Calculated properties

## gas-phase electron-impact dissociative ionization MoO2Cl(OH) + e⁻ → O⁺ + MoOCl(OH) + 2e⁻
CCSD(T)//ωB97X-D3(BJ) results
remark: not checked against measurements; a large triples correction
thermochemical threshold at 0 K: 19.87 eV

## sublimation Ga2(C8H15N2)2(Et)4(s) → Ga2(C8H15N2)2(Et)4(g) (C8H15N2 has SMILES CCC(C)N=C1CCC[N-]1), molecular crystal, SG P21/c, 2 f.u./primitive cell, hypothetical packing modeled on the Al analog
rev-vdW-DF2 results
remark: this method missed its lab check on differences between like compounds
change in zero-point vibrational energy (ZPVE) upon sublimation: -2.2 kJ/mol